DFT results

At the DFT (PBEsol) level, ScTlGeI<sub>6</sub> (space group P312) shows a bulk modulus of 16 GPa.
According to PET-OMat-S+D3(BJ) (machine-learned potential), Mg3Cd2ZnSe6 (space group P3m1) has a bulk modulus of 50 GPa.
According to DFT (PBEsol), Y<sub>3</sub>ScP<sub>4</sub> (space group Pm-3m) has a bulk modulus of 93 GPa.
According to MACE-MPA-0 (machine-learned potential), InAl<sub>7</sub>N<sub>5</sub>As<sub>2</sub>P (space group Pm) has a bulk modulus of 124 GPa.
At the DFT (PBEsol) level, SnP<sub>3</sub> (space group R-3m) shows a bulk modulus of 51 GPa.
According to PET-OMAD-S (machine-learned potential), HfPdSi (space group C2/m) has a bulk modulus of 168 GPa.
According to PET-OMat-S (machine-learned potential), Pt2Ni2CuRu3 (space group Fmmm) has a bulk modulus of 233 GPa.
At the DFT (PBEsol) level, PbSi<sub>2</sub>Ge<sub>3</sub> (space group Imm2) shows a bulk modulus of 63 GPa.